Computed values

* H-decorated N_O defect in the near-interface region of a-Al$_2$O$_3$ on bixbyite In$_2$O$_3$(001), 2.5 Å past interface 1 into the bixbyite In$_2$O$_3$: HSE (remark: one site in one model; the passivant doesn't stay bonded at the defect; its depth differs with its charge; not checked against measurements) H binding energy at fixed charge state q = +1 (free-atom reference, positive = bound) 4.20 eV, H binding energy relative to the gas-phase atom (positive when bound, E$_F$ midway between the VBM and CBM of bixbyite In$_2$O$_3$) 3.47 eV